Calculated properties

CsCaCl3 (caesium calcium chloride) [P4/mbm, tetragonal]; DFT (PBEsol); softest optical mode frequency at q = 0 (negative if unstable): 21.44 cm^-1; average high-frequency dielectric constant: 2.848; static refractive index n(0) averaged over directions: 1.688; Δn (n_e − n_o): 0.002 [experiment: CsCaCl3 (Pm-3m): refractive index 1.603 (at 589 nm)]